Q³ α-cristobalite SiO$_2$(101) surface (4.9 SiOH nm⁻²), band of the O-H stretch of weakly hydrogen-bonded OH bonded to Si (the higher in wavenumber of 2 such; 3 modes per cell) at the reacting site before the step O-H* + RuCpEt(CO)2 → O-Ru(C5H5)(CO)2* + C2H6, computational cell 1.6 nm² in area / r2SCAN+rVV10 (remark: such values missed their lab check in r2SCAN+rVV10) / intensity-weighted average harmonic wavenumber: 3773 cm^-1 / harmonic wavenumber after deuteration (H → D): 2747 cm^-1